Computed values

orthorhombic ordered Rb$_2$Al$_{2.5}$In$_{0.5}$ (Imm2, No. 44) | HSE06 | calculated band gap 0.35 eV
rhombohedral ZrBrCl (R3m, No. 160), 2D sheet, 4 layers | N12-SX | calculated band gap 0.29 eV
orthorhombic ZnGePAs (I2$_1$2$_1$2$_1$, No. 24) | PBEsol | calculated band gap 0.76 eV
rhombohedral AlZn$_2$Ba (R3m, No. 160), (11$\bar{2}$0) facet, 8.7 Å film | HSE06 | calculated band gap 0.00 eV